MFM capacitor at 0 V (ferroelectric: tetragonal P4mm PbZr₀.₅Ti₀.₅O₃ (001), both electrodes: Pd (001)), 17 cation planes thick, ending in (Zr,Ti)O2, ordered alloy, fcc Pd strained to fit the film, abrupt single-domain model, planes counted from the interface that the polarization points away from by r2SCAN+rVV10 (remark: not checked against measurements) -> average cation Bader charge in cation layer 13 2.46 e, average cation Bader charge in cation layer 14 1.40 e, average cation Bader charge in cation layer 15 2.46 e, average cation Bader charge in cation layer 16 1.40 e, average cation Bader charge in cation layer 17 2.26 e
IrAl(001)/PbZr₀.₅Ti₀.₅O₃(001)/IrAl(001) capacitor (P4mm film, Ir-terminated electrodes) under short-circuit boundary conditions, 16 cation planes thick, ending in (Zr,Ti)O2 below and PbO above, ordered alloy, CsCl-type IrAl strained to fit the film, abrupt single-domain model, polarized toward the top interface, planes counted from the interface that the polarization points away from by r2SCAN+rVV10 (remark: not checked against measurements; the electrode is strained by up to 5.7%) -> average cation Bader charge in cation layer 13 2.45 e, average cation Bader charge in cation layer 14 1.40 e, average cation Bader charge in cation layer 15 2.46 e, average cation Bader charge in cation layer 16 1.04 e